Calculated properties

| Formula | Symmetry | System | Functional | Remark | Ionization energy [eV] | experiment |
|---|---|---|---|---|---|---|
| TiO2(B) | C2/m | (100) surface, 17.5 Å film | PBEsol | - | 7.5 | TiO2 (anatase, I41/amd): ionisation energy = 7.3 eV (valence band maximum relative to vacuum) |
| Ca1 Cd1 F4 | Pmmn | (100) surface, film 5.8 angstroms in thickness | PBEsol+D3 | - | 6.6 | - |
| Pb3 S1 Te2 | I4/mmm | (100) surface, film 4.5 angstroms in thickness | PBEsol | - | 4.8 | - |
| Al1 Sb1 | F-43m | (110) surface, film 10.9 angstroms in thickness | PBEsol+D3 | - | 4.9 | ionisation energy = 5.22 eV (single crystal, (110) face, 2e+17 carriers per cm³, 300 K, p-type, photoemission threshold) |
| chalcopyrite CuAlS2 | - | (110) surface, film 3.8 angstroms in thickness | r2SCAN+D3(BJ) | - | 6.1 | - |
| Pt1 S1 Se1 | - | isolated sheet | PBEsol | doubtful | 6.3 | - |
| InGa2PSb2 | I-4m2 | (100) surface, 8.5 Å film | PBEsol | - | 4.5 | - |
| ordered In0.5Ga0.5Sb0.5As0.5 | R3m | (11-20) surface, film 4.3 angstroms in thickness | vdW-DF2 | - | 5.0 | - |
| Au2 O3 | Fdd2 | (010) surface, film 9.6 angstroms in thickness | PBE | - | 6.5 | - |
| vacancy-ordered double perovskite Cs2SnCl6 | - | (111) surface, film 12.4 angstroms in thickness | PBE | - | 6.9 | - |
| Hf1 S6 Zr2 | - | isolated sheet | PBE | - | 6.4 | - |
| SnS | Pnma | (110) surface, 7.5 Å film | PBEsol | - | 5.2 | SnS (Pnma): ionisation energy = 4.71 eV (single crystal, 300 K, XPS) |
| monoclinic HfO2 | P21/c | (001) surface, 13.2 Å film | PBEsol | - | 7.1 | - |
| PtS | P42/mmc | (101) surface, 9.2 Å film | PBE | - | 5.5 | - |
| Nb2AsP | Imm2 | (010) surface, 3.4 Å film | PBE | - | 4.9 | - |
| WSSe | P-3m1 | sheet, 2 layers | r2SCAN+rVV10 | doubtful | 4.5 | - |
| YGaAlN3 | P21 | (100) surface, 5.1 Å film | HSE06@PBE | - | 4.2 | - |
| Ge4TeSe3 | - | sheet | PW91 | - | 4.5 | - |
| ordered In0.25Ga0.75P | Cm | (010) surface, film 7.8 angstroms in thickness | PBEsol | - | 5.3 | - |
| Sb2SeTe2 | R3m | sheet, 2 layers | r2SCAN+D4 | doubtful | 5.4 | - |
| A-Gd2O3 | - | (0001) surface, film 17.5 angstroms in thickness | HSE06+D3(BJ) | - | 6.9 | - |
| O2 Te1 | P2_12_12_1 | (010) surface, film 4.9 angstroms in thickness | PBE | - | 5.0 | - |
| ordered Cd0.5Hg0.5S0.5Se0.5 | R3m | (11-20) surface, film 6.5 angstroms in thickness | LDA | - | 5.9 | - |
| ordered Sn0.5Si0.5O2 | P-42_1m | (100) surface, film 9.1 angstroms in thickness | PBE+D3(BJ) | - | 7.4 | - |
| Ge2SiC | P3m1 | (11-20) surface, 8.8 Å film | LDA | - | 4.5 | - |
| Sb2As2P3I3 | - | sheet | PBE | doubtful | 5.5 | - |
| I2 Pb1 | P6_3mc | isolated sheet, thickness of 2 layers | PBE+D3(BJ) | - | 6.3 | - |
| Ca2 F6 Pb1 | P-3m1 | (10-10) surface, film 13.7 angstroms in thickness | PBEsol | - | 6.6 | - |
| CuCl | - | (110) film, about 9 Å thick, with Br for the outermost Cl | HSE06 | - | 6.2 | - |
| S1 Sr1 | - | (001)-oriented film, film thickness ~9 Å | optB88-vdW | - | 4.2 | - |
| Y2Si2O7 | - | (110) film, about 11 Å thick | WC | - | 6.3 | - |
| hexagonal La2O3 | - | (0001) surface, film 6.0 angstroms in thickness | r²SCAN | - | 5.8 | - |